LDA gives the Na₂TiTeO₆ (112̄0) surface (R3̄, No. 148) (10.8 Å thick) (remark: doubtful: it includes the strain energy of another functional's geometry) a surface energy per unit area of 1.33 J m-2. PET-OMat-S (machine-learned potential) gives FeCo₈ (I4/mmm, No. 139) a bulk modulus K of 174 GPa. r2SCAN predicts that Br substituting for V (site 1 of 3) in Ba5V5O14 (P-3m1) (1 in 5) has an electronic density of states near the Fermi level (within about 0.4 eV) of 0.340 states/eV per atom, a spin polarization around the Fermi energy of 59.03 %, a total spin magnetic moment of the cell of 1 μB and a largest local magnetic moment (spin contribution) of 0.271 μB. vdW-DF-cx predicts that the In₂HfCl₂Br₄ (001) surface (C2/m, No. 12) (17.9 Å thick) has a valence band maximum below the vacuum level of 6.54 eV. HSE06 gives the NaAcPo₂ (112̄0) surface (R3̄m, No. 166) (12.0 Å thick) a surface energy per unit area of 0.52 J m-2. r2SCAN gives the Ag₂CdSiS₄ (100) surface (I4̄2m, No. 121) (8.3 Å thick) a valence band maximum below the vacuum level of 5.98 eV. HSE06 gives Cd₂Ta₂O₇ (C2/m, No. 12) an energy at which optical absorption first reaches 10 per micrometre of 5.334 eV, a reflectivity at 589 nm of 9.886 %, a n at 589 nm of 1.917, an extinction coefficient κ (λ = 589 nm) of 0.000, a n at 193 nm of 2.417 and an extinction coefficient κ (λ = 193 nm) of 0.656. r2SCAN gives a (101̄1) slab of ecandrewsite (ZnTiO₃) (12.5 Å thick) an EA of 3.70 eV.